{"compound": "(1 1 0) RbNaF2 surface", "space_group": "P4/mmm, no. 123", "system": "7.9 Å film", "method": "GGA-PBEsol", "surface energy [J/m²]": 0.06}
{"compound": "Ti2Ag", "space_group": "I4/mmm", "system": "(001) surface, 11.8 Å film", "method": "GGA-PBE", "surface energy [J/m²]": 2.97}
{"compound": "scandium monogermanide (ScGe)", "space_group": "Cmcm, no. 63", "system": "(0 1 0)-oriented surface, 10.0 Å film", "method": "GGA-PBE", "remark": "doubtful: it includes the strain energy of another functional's geometry", "surface energy [J/m²]": 0.99}
{"compound": "(11-20) alpha-lithium metagallate surface", "system": "5.8 Å film", "method": "GGA-PBEsol", "remark": "doubtful: it includes the strain energy of another functional's geometry", "surface energy [J/m²]": 1.88}
{"compound": "(1 1 0) AgPb surface", "space_group": "Pm-3m, no. 221", "system": "15.5 Å film", "method": "PET-OMat-S (machine-learned potential)", "surface energy [J/m²]": 0.30}
{"compound": "(11-20) Cd2Zn3S3Te2 surface", "space_group": "R3m, no. 160", "system": "4.2 Å film", "method": "GGA-PBE", "surface energy [J/m²]": 0.12}
{"compound": "CdZn2S2Se", "space_group": "I-4m2", "system": "(100) surface, 9.9 Å film", "method": "r²SCAN", "surface energy [J/m²]": 0.47}
{"compound": "yttrium(III) oxide (Y2O3)", "space_group": "R-3c, no. 167", "system": "(0001)-oriented surface, 7.5 Å film", "experimental value": "Y2O3 (cubic, Ia-3): mean surface energy = 1.66 J/m² (surface enthalpy)", "method": "GGA-PBE", "surface energy [J/m²]": 1.33}
{"compound": "α-V2O5", "space_group": "Pmmn", "system": "(010) surface, 5.8 Å film", "method": "CHGNet 0.3.0 (machine-learned potential)", "surface energy [J/m²]": 0.47}
{"compound": "InCl", "space_group": "Cmcm", "system": "(100) surface, 6.4 Å film", "method": "r²SCAN", "surface energy [J/m²]": 0.18}
{"compound": "(1 0 0) YTiGe surface", "space_group": "P4/nmm, no. 129", "system": "6.0 Å film", "method": "PET-OMat-S (machine-learned potential)", "surface energy [J/m²]": 1.49}
{"compound": "(11-20) CdZn surface", "space_group": "P-6m2, no. 187", "system": "8.7 Å film", "method": "PW91", "remark": "doubtful: it includes the strain energy of another functional's geometry", "surface energy [J/m²]": 0.41}
{"compound": "zirconium diarsenide (ZrAs2)", "space_group": "Pnma, no. 62", "system": "(0 1 0)-oriented surface, 7.3 Å film", "method": "PET-MAD-S 1.6 (machine-learned potential)", "surface energy [J/m²]": 1.17}
{"compound": "Si4C3Ge", "space_group": "Cm", "system": "(010) surface, 6.4 Å film", "method": "revPBE", "remark": "doubtful: it includes the strain energy of another functional's geometry", "surface energy [J/m²]": 0.89}
{"compound": "rock-salt NbC", "space_group": "Fm-3m", "system": "(001) surface, 9.0 Å film", "experimental value": "NbC (Fm-3m): mean surface energy = 2.35 J/m²", "method": "PET-MAD-S 1.6 (machine-learned potential)", "surface energy [J/m²]": 1.43}
{"compound": "(1 1 0) cubic caesium iodide surface", "system": "13.2 Å film", "method": "GGA-PBE", "surface energy [J/m²]": 0.10}
{"compound": "(0 1 0) Ge5SSe2Te2 surface", "space_group": "Cm, no. 8", "system": "6.0 Å film", "method": "PET-OMat-S (machine-learned potential)", "remark": "doubtful: the cell's symmetry or starting geometry may have kept it from a lower structure", "surface energy [J/m²]": 0.33}
{"compound": "PdSe2", "space_group": "Pa-3", "system": "(001) surface, 6.3 Å film", "method": "GGA-PBE", "surface energy [J/m²]": 0.18}
{"compound": "rammelsbergite (nickel diarsenide)", "system": "(1 0 0)-oriented surface, 4.7 Å film", "method": "r²SCAN", "remark": "doubtful: it includes the strain energy of another functional's geometry", "surface energy [J/m²]": 1.46}
{"compound": "(10-10) wurtzite zinc monoxide surface", "space_group": "P63mc, no. 186", "system": "11.4 Å film", "method": "MACE-MPA-0+D3(BJ) (machine-learned potential)", "surface energy [J/m²]": 1.21}
{"compound": "(0 0 1) B20 osmium monosilicide surface", "system": "9.5 Å film", "method": "GGA-PBEsol", "surface energy [J/m²]": 3.00}
{"compound": "(11-20) PtCoO2 surface", "space_group": "R-3m, no. 166", "system": "5.6 Å film", "method": "LDA", "remark": "doubtful: it includes the strain energy of another functional's geometry", "surface energy [J/m²]": 2.24}
{"compound": "(1 1 0) CsCl-type HfOs surface", "system": "9.1 Å film", "method": "GGA-PBEsol", "surface energy [J/m²]": 2.84}
{"compound": "manganese monoarsenide (MnAs)", "space_group": "Pnma, no. 62", "system": "(0 0 1)-oriented surface, 6.0 Å film", "method": "GGA-PBEsol", "surface energy [J/m²]": 1.60}